With r2SCAN+rVV10, we obtain for O5Pb3S (Cmc21) an electrons per atom (filled shells, Pb 6s) of 1.7, a band centre from the valence band top (filled shells, Pb 6s) of -5.91 eV, an electrons per atom (filled shells, Pb 6p) of 1.1, a band centre from the valence band top (filled shells, Pb 6p) of -2.91 eV, an electrons per atom (filled shells, S 3p) of 2.1 and a band centre from the valence band top (filled shells, S 3p) of -5.51 eV.

With r2SCAN, we obtain for InPt3 (P63/mmc) an electrons per atom (filled shells, Pt 5d) of 9.0, a band centre from the Fermi level (filled shells, Pt 5d) of -3.11 eV, an electrons per atom (filled shells, In 5s) of 1.1, a band centre from the Fermi level (filled shells, In 5s) of -6.70 eV, an electrons per atom (filled shells, In 5p) of 2.1 and a band centre from the Fermi level (filled shells, In 5p) of -4.53 eV.

Calculations on CaMn4O8 (C2/m) with r2SCAN+U yield an electrons per atom (filled shells, Mn 3d) of 4.8, a band centre from the valence band top (filled shells, Mn 3d) of -4.39 eV, an electrons per atom (filled shells, O 2p) of 5.0 and a band centre from the valence band top (filled shells, O 2p) of -3.73 eV.

Calculations on Ta5Nb (Cmmm) with r2SCAN yield an electrons per atom (filled shells, Ta 5d) of 4.0, a band centre from the Fermi level (filled shells, Ta 5d) of -1.70 eV, an electrons per atom (filled shells, Nb 4d) of 4.3 and a band centre from the Fermi level (filled shells, Nb 4d) of -1.68 eV.

Calculations on YScNiPt (F-43m) with r2SCAN yield an electrons per atom (filled shells, Y 4d) of 2.3, a band centre from the Fermi level (filled shells, Y 4d) of -2.81 eV, an electrons per atom (filled shells, Sc 3d) of 1.8, a band centre from the Fermi level (filled shells, Sc 3d) of -2.42 eV, an electrons per atom (filled shells, Ni 3d) of 8.9 and a band centre from the Fermi level (filled shells, Ni 3d) of -1.72 eV.

With r2SCAN, we obtain for As5Ca3Ni6 (Pmmn) an electrons per atom (filled shells, Ni 3d) of 8.9, a band centre from the Fermi level (filled shells, Ni 3d) of -1.97 eV, an electrons per atom (filled shells, As 4s) of 1.7, a band centre from the Fermi level (filled shells, As 4s) of -11.82 eV, an electrons per atom (filled shells, As 4p) of 4.1 and a band centre from the Fermi level (filled shells, As 4p) of -3.99 eV.

Calculations on Se4Sn2U (Pbam) with r2SCAN+rVV10 yield an electrons per atom (filled shells, Se 4p) of 4.4 and a band centre from the valence band top (filled shells, Se 4p) of -2.86 eV.

Calculations on AuBr6Rb (P-1) with r2SCAN+rVV10 yield an electrons per atom (filled shells, Rb 4p) of 6.0, a band centre from the valence band top (filled shells, Rb 4p) of -9.32 eV, an electrons per atom (filled shells, Au 5d) of 9.2, a band centre from the valence band top (filled shells, Au 5d) of -3.90 eV, an electrons per atom (filled shells, Br 4p) of 5.3 and a band centre from the valence band top (filled shells, Br 4p) of -1.76 eV.

Calculations on GaGe7Ti4 (I-4m2) with r2SCAN yield an electrons per atom (filled shells, Ti 3d) of 3.1, a band centre from the Fermi level (filled shells, Ti 3d) of -2.01 eV, an electrons per atom (filled shells, Ga 4s) of 1.1, a band centre from the Fermi level (filled shells, Ga 4s) of -6.74 eV, an electrons per atom (filled shells, Ga 4p) of 2.2 and a band centre from the Fermi level (filled shells, Ga 4p) of -4.46 eV.

With r2SCAN+rVV10, we obtain for BaCaMgPSb (Cmc21) an electrons per atom (filled shells, Ba 5p) of 6.0, a band centre from the valence band top (filled shells, Ba 5p) of -13.28 eV, an electrons per atom (filled shells, Sb 5s) of 1.8, a band centre from the valence band top (filled shells, Sb 5s) of -8.39 eV, an electrons per atom (filled shells, Sb 5p) of 5.0 and a band centre from the valence band top (filled shells, Sb 5p) of -1.44 eV.

With r2SCAN, we obtain for Al2Ga5Sc5 (C2/m) an electrons per atom (filled shells, Sc 3d) of 1.9, a band centre from the Fermi level (filled shells, Sc 3d) of -1.55 eV, an electrons per atom (filled shells, Ga 4s) of 1.1, a band centre from the Fermi level (filled shells, Ga 4s) of -6.53 eV, an electrons per atom (filled shells, Ga 4p) of 2.5 and a band centre from the Fermi level (filled shells, Ga 4p) of -2.63 eV.

Calculations on Mn2VSe6 (C2/m) with r2SCAN+rVV10 yield an electrons per atom (filled shells, Mn 3d) of 5.3, a band centre from the Fermi level (filled shells, Mn 3d) of -3.47 eV, an electrons per atom (filled shells, V 3d) of 3.7, a band centre from the Fermi level (filled shells, V 3d) of -1.98 eV, an electrons per atom (filled shells, Se 4p) of 4.5 and a band centre from the Fermi level (filled shells, Se 4p) of -3.01 eV.

With r2SCAN, we obtain for Au4Ga3 (I4/mmm) an electrons per atom (filled shells, Au 5d) of 9.6, a band centre from the Fermi level (filled shells, Au 5d) of -4.96 eV, an electrons per atom (filled shells, Ga 4s) of 1.3, a band centre from the Fermi level (filled shells, Ga 4s) of -6.32 eV, an electrons per atom (filled shells, Ga 4p) of 2.2 and a band centre from the Fermi level (filled shells, Ga 4p) of -4.32 eV.

With r2SCAN+U, we obtain for quadruple perovskite Cu3Mn4O12Tm an electrons per atom (filled shells, Tm 5d) of 1.1, a band centre from the Fermi level (filled shells, Tm 5d) of -4.46 eV, an electrons per atom (filled shells, Cu 3d) of 9.2, a band centre from the Fermi level (filled shells, Cu 3d) of -4.34 eV, an electrons per atom (filled shells, Mn 3d) of 4.8 and a band centre from the Fermi level (filled shells, Mn 3d) of -5.07 eV.

With r2SCAN, we obtain for AuBaLa (Cmcm) an electrons per atom (filled shells, Au 5d) of 9.7 and a band centre from the Fermi level (filled shells, Au 5d) of -4.53 eV.

With r2SCAN, we obtain for Ca4HfN8Ta3 (R-3m) an electrons per atom (filled shells, Hf 5d) of 2.1, a band centre from the Fermi level (filled shells, Hf 5d) of -4.94 eV, an electrons per atom (filled shells, Ta 5d) of 2.9, a band centre from the Fermi level (filled shells, Ta 5d) of -4.84 eV, an electrons per atom (filled shells, N 2p) of 4.4 and a band centre from the Fermi level (filled shells, N 2p) of -4.65 eV.